DFT results

When MgCrSi4O10 [P4/ncc, no. 130] is calculated with DFT-PBEsol (remark: doubtful: the cell is unstable against strain in DFT), the C11 is 219.6 GPa, the C12 is 100.4 GPa, the C13 is 61.12 GPa, the C33 is 174.3 GPa and the C44 is -13.84 GPa. We ran MACE-MPA-0 (machine-learned potential) on Ca2BiI [R-3m, no. 166] (same cell size and shape as Sr2BiI) and found that its C11 is 34.20 GPa, its C12 is 10.36 GPa, its C13 is 1.85 GPa, its C33 is 19.67 GPa and its C44 is 0.69 GPa.